We ran RPBE//rev-vdW-DF2 on the reaction Rh(EtCp)(CO)2* → Rh(CO)2* + (EtCp)* on Rh(111) precovered with 7.6 CO per nm² (1.57 nm² cell) (remark: only an estimate, as no saddle converged) and found that its activation barrier relative to the adsorbed reactant is 2.00 eV and its change in apparent activation energy relative to the clean surface, both measured from the gas phase is 2.33 eV.
We ran HSE06 + a hydrogenic model with r²SCAN's band mass on gold in an interstitial position in tellurium-I (remark: an unsure finite-size correction; a lower state may be missing; spin-orbit coupling matters here, and is left out; less sure for a partly filled d or f shell; this method missed its lab check) and found that its E(0/1+) - E_VBM is 0.61 eV and its E_CBM - E(0/1+) is 0.00 eV.
When the yttrium–hydrogen complex (Y_La–H_i) in hexagonal lanthanum oxide (charge 0, spin 1/2, about Cs symmetry, nucleus: Y with 7 O at 2.24 to 2.74 Å, part of the defect, 4.8 Å from the atom with the most spin) is calculated with r²SCAN on HSE06 geometries (remark: this charge is never the stable one; the isotropic part lacks core polarization), the isotropic hyperfine constant a of yttrium-89 is -3.87 MHz and the anisotropic ⁸⁹Y hyperfine parameter b (A∥ = a + 2b) is -0.45 MHz.
When the reaction Al(N(CH3)2)2F* → Al(N(CH3)2)2* + F* on Al/Ru-terminated RuAl(110) is calculated with harmonic transition-state theory on optB88-vdW//rev-vdW-DF2 (remark: the same calculation in rev-vdW-DF2 missed its lab check on barriers), the log10(k1/s⁻¹), forward step, T = 200 °C is 1.6, the log10(k1/s⁻¹), forward step, T = 300 °C is 3.9, the log10(k1/s⁻¹), forward step, T = 400 °C is 5.5, the common logarithm of the rate constant of the back reaction in s⁻¹ per site, at 300 °C and unit coverages is 12.5 and the log10 of the reactive sticking coefficient at 300 °C is 0.0.
When the first intermediate in the aqueous cleavage of the Si-N bond of Si(NH2)F2-NHSiH3 (a cluster model of silicon nitride) by HF with HCl (3 further explicit waters, etchant at 1 mol/L, its parts already together, associative path; at this point: adduct) is calculated with ωB97M-V/SMD//B3LYP-D4, the WBI(Si–N_leaving) is 0.81, the IAO-derived charge of the silicon center is 1.96 e and the leaving-nitrogen IAO charge is -1.20 e.
We ran RPBE on the beryllium–carbon complex (Be_B–C_B) in h-boron nitride (P63/mmc) (at the measured lattice, charge 0, Cs symmetry, local vibrational mode: the only one) (remark: may lie within the host's longitudinal optical band) and found that its ν_harm is 1556 cm⁻¹.
We ran harmonic transition-state theory on RPBE//rev-vdW-DF2 on the reaction SiH2Cl2* → SiH2Cl* + Cl* on Ru/Si-terminated CsCl-type RuSi(110) precovered with 2.1 tmm per nm² (0.97 nm² cell, tmm: trimethylenemethane) (remark: the barrier may be far too high, as the path may not begin at the reactant's lowest pose) and found that its common logarithm of the rate constant of the back reaction in s⁻¹ per site, at 300 °C and unit coverages is 0.4 and its decadic logarithm of the reactive sticking coefficient at 300 °C in the absence of blocking by the layer is -10.6.
We ran DFT-r2SCAN on an O atom (bonded to 1 In and 2 Ga; 3.23 Å from the defect) at an O vacancy (charge +2; the missing O was bonded to 1 In and 2 Ga; nearest metals Ga at 2.0 Å, In at 2.4 Å, Ga at 3.0 Å, Ga at 3.1 Å and Ga at 3.2 Å) in amorphous mixed oxide of indium, gallium and zinc in the atomic proportions 1:2:1 (remark: not checked against measurements; a learned potential made the glass; without the cell's charged background, about 0.2 eV higher per unit of positive charge; with the core hole its sign may differ) and found that its O 1s binding energy shift in the initial-state approximation, relative to the O mean in the pristine film is 0.04 eV and its defect-induced initial-state shift in the O 1s binding energy of the same atom is 0.12 eV.
When an interstitial O atom near the interface of HfO2 with GaN(0001) (at 4.4 Å from interface 2 into amorphous HfO2 (GaN (000-1), N face, against HfO2), q = 0: bonded to 3 Hf + 1 O, q = -2: bonded to 4 Hf) is calculated with HISS (remark: one site in one model; shallow levels aren't counted; includes a wider rearrangement of the stack), the charge state with minimum formation energy at the GaN VBM is 0.00 e and the equilibrium charge state with EF at the conduction band edge of GaN is -2 e.
We ran RPBE//rev-vdW-DF2 on the elementary step SiH4* → SiH3* + H* on the F-precovered (5.7 per nm²) Si-terminated PtSi(011) surface, axes b < a < c (in-plane cell area 1.58 nm²) (remark: the surface itself rearranges; the layer rearranges into a lower form than its reference; it may split as it lands; the layer has a lower arrangement that the search missed; counts from the reactant's rearranged layer; the reactant is unbound in this method, so this means little) and found that its activation barrier relative to the adsorbed reactant is 0.78 eV.
We ran HISS on In on Al's site near the interface of Al2O3 on As-terminated In0.5Ga0.5As(001) (0.4 Å into the amorphous Al2O3 from interface 1, the upper As-terminated (001) face of In0.5Ga0.5As against Al2O3, at a site bonded to 4 O) (remark: one site in one model; one charge is only metastable; the glass itself may hold the carrier; includes a wider rearrangement of the stack; not converged with the cell's size; the same calculation in HSE06 missed its lab check) and found that its 0/-1 trap level above the In0.5Ga0.5As valence band edge is 1.01 eV.
When the gas-phase dissociation MoCl5(OSiMe3) → MoCl4(OSiMe3) + Cl is calculated with ωB97M-V//ωB97X-D3(BJ) (remark: not checked against measurements; far from the other functionals), the BDE at 0 K is 0.96 eV.
When an In atom (bonded to 5 O; to 6 O without the defect; 2.17 Å from the defect) at an O vacancy (charge +2; the missing O was bonded to 2 In and 2 Zn; nearest metals In at 2.0 Å, In at 2.2 Å, Zn at 2.6 Å, Zn at 2.9 Å and Zn at 3.1 Å) in amorphous mixed oxide of indium, gallium and zinc in the atomic proportions 3:1:1 is calculated with LAK on r²SCAN geometries (remark: such values missed their lab check, which had only other elements; a learned potential made the glass; includes a lasting rearrangement of the glass), the indium-115 quadrupolar coupling C_Q is 104 MHz.
When an F atom (bonded to Ti of the surface; F-surface Ti 1.75 Å) of reacted XeF2 (split into Xe (with no bond to the surface) and 2 × F (on Ti)) on bare anatase-phase TiO2 (101) substrate (adsorption density 0.86 nm⁻²) is calculated with r²SCAN ΔSCF on r²SCAN+rVV10 geometries (remark: not checked against measurements; other products may be lower), the F 1s core-level shift (CLS) from the line of F bound to Xe in gas-phase XeF2 is -1.63 eV, the F 1s BE shift, initial-state part (reference: F bonded to Xe in gas-phase XeF2) is -0.04 eV and the F 1s BE shift due to final-state effects, referenced to F bound to Xe in XeF2 vapor is -1.59 eV.
When the reaction PH3(g) + Cl* → PH2* + HCl(g) (exchange with a surface group; the molecule's H atom bonds to the surface group's Cl atom, and the rest of the molecule stays on the surface) at a surface Ga atom at the trench's edge on β2(2×4) GaAs (001) slab with an otherwise bare surface (H adsorbed on a neighbouring As atom, 2.55 nm² slab cell) is calculated with transition-state theory on ωB97M-V//r²SCAN+rVV10 (remark: not checked against measurements; a higher saddle may lie on the way; the barrier may be largely the molecule's release from another site), the log10 of the reaction rate per free site in s⁻¹ from the gas at 1 Torr and 400 °C is -8.3, the log10 of the reaction rate per free site in s⁻¹ from the gas at 1 Torr and 550 °C is -6.3, the log10 of the reaction rate per free site in s⁻¹ from the gas at 1 Torr and 700 °C is -4.9, the log₁₀ of the first-order rate constant for reaction from the adsorbed state, in s⁻¹, at 400 °C is -4.1, the log₁₀ of the first-order rate constant for reaction from the adsorbed state, in s⁻¹, at 550 °C is -1.0 and the log₁₀ of the first-order rate constant for reaction from the adsorbed state, in s⁻¹, at 700 °C is 1.1.
We ran DFT-r2SCAN on B on Mg's site next to B on Mg's site in MgO (Fm-3m) (charge +2, Ci symmetry, local vibrational mode: the 6th highest of 8, mostly of atoms other than the defect's B and B) (remark: its lab check passed, but had no case like this) and found that its ν_harm is 860 cm⁻¹ and its harmonic frequency with both ¹¹B atoms of the defect replaced by ¹⁰B is 863 cm⁻¹.
When the band of the symmetric Mo-O stretch of O bonded to Mo (one mode per cell) at the reacting site after the step O-H* + MoO2Cl2 → O-MoO2Cl* + HCl on 4H-SiC(0001) with 1 ML of OH atop the surface Si atoms (in-plane cell area of 1.0 nm²) is calculated with r²SCAN+rVV10 (remark: not checked against measurements; an idealized termination; the product may have lower forms), the integrated IR absorption intensity per cell, polarised along the surface normal is 2.0 km/mol.
We ran rev-vdW-DF2 on an ordered monolayer of the phosphonic acid C4H11O3P (R-PO(OH)2 → RPO3H* + ½ H2, R = butyl) on clean β-Mo2N (001) surface (2-molecule cell, 3.69 molecules/nm²) (remark: this kind of calculation missed its lab check; r2SCAN+rVV10's magnetism here may be an artefact; such tilts were far too large; protons moved, so the layer isn't quite the equation's product) and found that its mean chain tilt from the substrate normal is 59 °.
When a surface Al atom (bonded to 5 O; 1.5 Å below the adsorbate-free surface's top heavy atom; one of 2 alike) beside reacted WCl6 (split into Cl5OW (with O from the slab, on Al) and Cl (on Al)) on clean (0001) face of Al2O3 in the alpha phase (adsorption density 0.73 nm⁻²) is calculated with r²SCAN+rVV10 (remark: other products may be lower), the smallest bonded Al–O distance is 1.78 Å and the largest bonded Al–O distance is 1.89 Å.
When an ordered monolayer of the phosphonic acid C12H11O3P (R-PO(OH)2 → RPO3H* + ½ H2, R = biphenyl-4-yl) on bare Pt(111) substrate is calculated with r²SCAN+rVV10 on rev-vdW-DF2 geometries (remark: this kind of calculation missed its lab check; at one density or more, includes a rearrangement of the surface), the molecular areal density of lowest energy per molecule (candidates 3.75, 4.28 and 5) is 4.28 molecules/nm².
We ran DFT-HSE06 on a silver substitutional on gallium in β-gallium oxide (C2/m) (charge 0, spin 1, on the Ga site with 6 O at a mean 2.00 Å, about Cs symmetry, nucleus: Ga with 6 O at 1.93 to 2.09 Å, 3.13 Å from the atom with the most spin, mean of 2 alike) (remark: the isotropic part lacks core polarization) and found that its ⁶⁹Ga A-tensor eigenvalue of least magnitude is -15.0 MHz, its middle principal value of A(⁶⁹Ga) by magnitude is -15.4 MHz and its ⁶⁹Ga principal hyperfine coupling constant (largest in magnitude) is -15.7 MHz.
We ran r²SCAN with semicore states on a Zn atom (bonded to 5 O at 1.94 to 2.35 Å) in amorphous Ga-Zn oxide (Ga:Zn = 1:5) (defect-free, quenched sample 4) (remark: such values missed their lab check; a learned potential made the glass) and found that its ⁶⁷Zn NMR quadrupolar coupling parameter C_Q is 18.4 MHz.
We ran DFT-HSE06 on an O vacancy plus H close to the interface between orthorhombic-phase Hf0.5Zr0.5O2(100) and amorphous Al2O3 (0.7 Å deep in a-Al2O3, measured from interface 1) (remark: one site in one model; shallow levels aren't counted; the passivant doesn't stay bonded at the defect; its depth differs with its charge) and found that its stable charge state (EF at VBM of orthorhombic Hf0.5Zr0.5O2) is 3 e and its thermodynamically stable charge state at EF = E_CBM of orthorhombic Hf0.5Zr0.5O2 is 1 e.
When an O atom (bonded to 2 In and 2 Zn; 3.36 Å from the defect) at an O vacancy (charge +2; the missing O was bonded to 3 In and 1 Zn; nearest metals In at 2.2 Å, Zn at 2.4 Å, In at 2.4 Å, In at 2.5 Å and Zn at 2.8 Å) in amorphous In-Ga-Zn oxide (In:Ga:Zn = 2:1:3) is calculated with HSE06 on r²SCAN geometries (remark: such values missed their lab check; a learned potential made the glass), the ¹⁷O quadrupolar coupling constant C_Q is -2.14 MHz.
When the reaction cyclo[CCCHCHCHCH]* → CCHCHCHCHC* on Si/Ti-terminated C54-TiSi2(131) (axes a < b < c) is calculated with rev-vdW-DF2 (remark: not checked against measurements), the reaction energy for separately adsorbed reactants and products is 0.55 eV.
We ran harmonic transition-state theory on rev-vdW-DF2 on the reaction Ni(acac)2* → Ni(acac)* + acac* on Ni/Si-terminated NiSi(111) precovered with 2.6 N(CH3)2 per nm² (1.54 nm² cell, acac: acetylacetonate) (remark: this method missed its lab check on clean surfaces' barriers; the layer rearranges into a higher form than its reference, and a lower one may exist; an adsorbed state may be short-lived; a lower path may have been missed; may be too fast, as any rise to the separated fragments isn't counted; DFT didn't follow the whole path) and found that its log10(k1/s⁻¹), forward step, T = 200 °C is 13.0, its log10(k1/s⁻¹), forward step, T = 300 °C is 13.1 and its log10(k1/s⁻¹), forward step, T = 400 °C is 13.1.
When an N atom (in C8H20N2OTa; bonded to 2 C and Ta) of the adsorbed product of the step O-Ta(NtBu)(NEt2)2* + H2O → O-Ta(NtBu)(NEt2)(OH)* + HNEt2 (earlier: Ta(NtBu)(NEt2)3 binds at O-H and loses NEt2 as HNEt2) on (-111)-oriented monoclinic HfO2 after surface hydroxylation (2.3 × 10¹⁴ terminal and 2.3 × 10¹⁴ bridging OH groups/cm²) (adsorption density 0.76 nm⁻²) is calculated with r²SCAN ΔSCF on r²SCAN+rVV10 geometries (remark: its lab check passed, but had no case like this; the product may have lower forms), the N 1s BE (vs. E_vac of the adsorbate-free surface, one-point calibration to experiment) is 403.17 eV.
We ran DFT-HSE06 on substitutional N on the O site plus added H near the a-SiO2/a-InGaZnO4 heterointerface (interface model 2) (6.4 Å deep in a-InGaZnO4, measured from interface 1) (remark: one site in one model; a metastable level; the glass itself may hold the carrier; its depth differs with its charge; this method missed its lab check) and found that its thermodynamic transition level ε(+1/0) relative to the valence band maximum of amorphous InGaZnO4 is 0.60 eV.
We ran PBEsol on HSE06 geometries on a rhodium substitutional on gallium in wurtzite gallium nitride (P63mc) (charge +1, spin 1/2, about C1 symmetry, nucleus: Rh with 4 N at 1.95 to 2.00 Å, part of the defect and with the most spin) (remark: transition-metal guests' couplings missed their lab check; the orbital term is left out, and may be large) and found that its ¹⁰³Rh isotropic hyperfine parameter a is 20.6 MHz and its anisotropic ¹⁰³Rh hyperfine constant b (A∥ = a + 2b) is 20.1 MHz.
We ran DD-PBE0 on HSE06 geometries on the magnesium–vacancy complex (Mg_Zr–Vac_O) in monoclinic zirconia (charge -1, spin 1/2, on the O site with 3 Zr at a mean 2.09 Å, about C1 symmetry, nucleus: Zr with 6 O at 2.04 to 2.26 Å, with the most spin) and found that its N↑ − N↓ in the atom's Voronoi cell is 0.362 electrons.
We ran DFT-HSE06 on Fe_i near the SiO2/Si(001) interface in model 2 (1.5 Å into the Si from interface 1, bonded to 4 O at charge +2, bonded to 6 Si at charge -2, Fermi level at the VBM of Si, against bcc Fe) (remark: one site in one model; includes a wider rearrangement of the stack; a hybrid's energy for a metal is a doubtful reference; not checked against measurements) and found that its E^f (q = -1) is 3.89 eV.
We ran ωB97X-D3(BJ) on the transition state of the gas-phase protolysis Ta(CH3)3Cl2 + CH3SH → Ta(CH3S)(CH3)2Cl2 + CH4 (singlet path) and found that its distance between the H and C atoms of the bond being made is 1.50 Å and its BO_Mayer(H–C) of the forming bond is 0.28.